{"formula": "Ge2SeTe", "case": "sheet, +6% biaxial strain in its plane", "xc": "r2SCAN+rVV10", "E(ε) − E(0) [meV/atom]": 45.27, "mean in-plane stress (σxx + σyy)/2 (negative in compression) [N/m]": 4.673}
{"formula": "rhombohedral Pb3Sn2S2Se3", "sg": "R-3m", "case": "+1% biaxial strain in the (10-10) plane", "xc": "DFT (PBE)", "E(ε) − E(0) [meV/atom]": 1.382, "mean in-plane normal stress in the tension-positive convention [GPa]": 0.811}
{"formula": "monoclinic Au3Ag2Sn", "sg": "C2/m", "case": "+2.4% biaxial strain in the (001) plane, other dimensions held", "xc": "MACE-MPA-0 (machine-learned potential)", "E(ε) − E(0) [meV/atom]": 12.46, "mean in-plane normal stress in the tension-positive convention [GPa]": 4.018}
{"formula": "orthorhombic SnGe", "sg": "Pmm2", "case": "-2% uniaxial strain along [010]", "xc": "DFT (PBE)", "E(ε) − E(0) [meV/atom]": 2.887, "σ (uniaxial, tension positive) [GPa]": -1.513}
{"formula": "monoclinic PdNi2", "sg": "C2/c", "case": "+0.8% biaxial strain in the (010) plane", "xc": "EAM (force field)", "E(ε) − E(0) [meV/atom]": 1.229, "mean in-plane normal stress in the tension-positive convention [GPa]": 1.950}
{"formula": "trigonal GaAlNP", "sg": "P3m1", "case": "-3% biaxial strain in the (10-10) plane", "xc": "r2SCAN+rVV10", "E(ε) − E(0) [meV/atom]": 21.45, "mean in-plane normal stress in the tension-positive convention [GPa]": -7.710}
{"formula": "TaNbW2", "sg": "P2/m", "case": "+1.5% uniaxial strain along [010]", "xc": "MACE-MPA-0 (machine-learned potential)", "E(ε) − E(0) [meV/atom]": 2.795, "σ (uniaxial, tension positive) [GPa]": 3.564}
{"formula": "hexagonal BiTeCl", "sg": "P63mc", "case": "+1% biaxial strain in the (0001) plane", "xc": "PBE+D3(BJ)", "E(ε) − E(0) [meV/atom]": 1.008, "mean in-plane normal stress in the tension-positive convention [GPa]": 0.513}
{"formula": "rhombohedral Ag2TaNbO6", "sg": "R3", "case": "+3% biaxial strain in the (0001) plane", "xc": "MACE-MPA-0 (machine-learned potential)", "E(ε) − E(0) [meV/atom]": 14.26, "mean in-plane normal stress in the tension-positive convention [GPa]": 5.555}
{"formula": "Cu2InAlO4", "sg": "Imm2", "case": "-1% biaxial strain in the (100) plane", "xc": "DFT (PBE)", "E(ε) − E(0) [meV/atom]": 2.727, "mean in-plane normal stress in the tension-positive convention [GPa]": -3.452}
{"formula": "monoclinic SiGe", "sg": "Cm", "case": "+3.6% biaxial strain in the (001) plane, other dimensions held", "xc": "GFN1-xTB (tight binding)", "E(ε) − E(0) [meV/atom]": 29.32, "mean in-plane normal stress in the tension-positive convention [GPa]": 5.024}
{"formula": "orthorhombic InGaTe2", "sg": "I222", "case": "+2.25% uniaxial strain along [100]", "xc": "DFT (PBE)", "E(ε) − E(0) [meV/atom]": 2.199, "σ (uniaxial, tension positive) [GPa]": 1.081}
{"formula": "monoclinic Y2Sc3N5", "sg": "C2/m", "case": "+1.5% uniaxial strain along [100]", "xc": "DFT (PBEsol)", "E(ε) − E(0) [meV/atom]": 2.773, "σ (uniaxial, tension positive) [GPa]": 5.050}
{"formula": "rhombohedral CdGa2O4", "sg": "R3m", "case": "+4.5% shear strain between [1-100] and [0001]", "xc": "DFT (PBEsol)", "E(ε) − E(0) [meV/atom]": 0.443, "shearing stress [GPa]": 0.540}
{"formula": "oldhamite (CaS)", "case": "+2.4% biaxial strain in the (111) plane, other dimensions held", "xc": "DFT (PBE)", "E(ε) − E(0) [meV/atom]": 10.79, "mean in-plane normal stress in the tension-positive convention [GPa]": 2.965}
{"formula": "rhombohedral KYF4", "sg": "R-3m", "case": "-2.4% uniaxial strain along [11-20]", "xc": "DFT (PBEsol)", "E(ε) − E(0) [meV/atom]": 2.722, "σ (uniaxial, tension positive) [GPa]": -2.078}
{"formula": "tetragonal Nb2SiC", "sg": "P4/mmm", "case": "+2% biaxial strain in the (001) plane", "xc": "MACE-MPA-0 (machine-learned potential)", "E(ε) − E(0) [meV/atom]": 16.90, "mean in-plane normal stress in the tension-positive convention [GPa]": 9.194}
{"formula": "orthorhombic Ni5Ga3", "sg": "Cmmm", "case": "+1% uniaxial strain along [001]", "xc": "PET-OMAD-S (machine-learned potential)", "E(ε) − E(0) [meV/atom]": 0.488, "σ (uniaxial, tension positive) [GPa]": 1.403}
{"formula": "B1 LiCl", "case": "+2% biaxial strain in the (110) plane, other dimensions held", "xc": "DFT (PBEsol)", "E(ε) − E(0) [meV/atom]": 2.877, "mean in-plane normal stress in the tension-positive convention [GPa]": 1.575}
{"formula": "monoclinic Ni4Si3Ge", "sg": "Pm", "case": "+1% uniaxial strain along [100]", "xc": "DFT (PBE)", "E(ε) − E(0) [meV/atom]": 0.601, "σ (uniaxial, tension positive) [GPa]": 1.773}
{"formula": "triclinic Cd2B2O5", "sg": "P-1", "case": "+1.5% biaxial strain in the (010) plane", "xc": "DFT (PBE)", "E(ε) − E(0) [meV/atom]": 2.359, "mean in-plane normal stress in the tension-positive convention [GPa]": 2.103}
{"formula": "rhombohedral ZnSnN2", "sg": "R3m", "case": "+0.75% biaxial strain in the (11-20) plane", "xc": "SevenNet-0 (machine-learned potential)", "E(ε) − E(0) [meV/atom]": 1.207, "mean in-plane normal stress in the tension-positive convention [GPa]": 1.817}
{"formula": "Cs3Cl2Br", "sg": "Immm", "case": "-3.6% uniaxial strain along [100], other dimensions held", "xc": "PET-MAD-S 1.6 (machine-learned potential)", "E(ε) − E(0) [meV/atom]": 4.059, "σ (uniaxial, tension positive) [GPa]": -0.833}
{"formula": "rhombohedral CoPt2Cu2", "sg": "R3m", "case": "+3% uniaxial strain along [11-20], other dimensions held", "xc": "EAM (force field)", "E(ε) − E(0) [meV/atom]": 9.125, "σ (uniaxial, tension positive) [GPa]": 7.565}
{"formula": "trigonal InAl2As3", "sg": "P3m1", "case": "+2.4% uniaxial strain along [0001], other dimensions held", "xc": "SevenNet-l3i5 (machine-learned potential)", "E(ε) − E(0) [meV/atom]": 4.754, "σ (uniaxial, tension positive) [GPa]": 2.430}
{"formula": "BiNbS2Se2", "case": "sheet, +3% biaxial strain in its plane", "xc": "DFT (PBE)", "E(ε) − E(0) [meV/atom]": 14.42, "mean in-plane stress (σxx + σyy)/2 (negative in compression) [N/m]": 1.627}
{"formula": "orthorhombic TiMo3S4Se4", "sg": "Pmm2", "case": "+2% biaxial strain in the (010) plane", "xc": "r2SCAN+rVV10", "E(ε) − E(0) [meV/atom]": 10.50, "mean in-plane normal stress in the tension-positive convention [GPa]": 4.360}
{"formula": "In5N2P3", "sg": "Imm2", "case": "-2.25% uniaxial strain along [100], other dimensions held", "xc": "DFT (PBEsol)", "E(ε) − E(0) [meV/atom]": 4.980, "σ (uniaxial, tension positive) [GPa]": -3.314}
{"formula": "orthorhombic InAlPSb", "sg": "Pmm2", "case": "+0.75% uniaxial strain along [100]", "xc": "optB88-vdW", "E(ε) − E(0) [meV/atom]": 0.386, "σ (uniaxial, tension positive) [GPa]": 0.581}
{"formula": "rhombohedral AlInO3", "sg": "R3c", "case": "+0.8% biaxial strain in the (0001) plane", "xc": "PET-OMAD-S (machine-learned potential)", "E(ε) − E(0) [meV/atom]": 1.745, "mean in-plane normal stress in the tension-positive convention [GPa]": 3.385}
{"formula": "GeSiN2O", "sg": "Cm", "case": "+1.5% uniaxial strain along [100]", "xc": "PET-MAD-S 1.6 (machine-learned potential)", "E(ε) − E(0) [meV/atom]": 1.590, "σ (uniaxial, tension positive) [GPa]": 2.692}
{"formula": "KRb3Ni2O4", "sg": "Amm2", "case": "+1.2% biaxial strain in the (001) plane", "xc": "hybrid DFT (HSE06)", "remark": "doubtful: it includes the strain energy of another functional's geometry", "E(ε) − E(0) [meV/atom]": 2.609}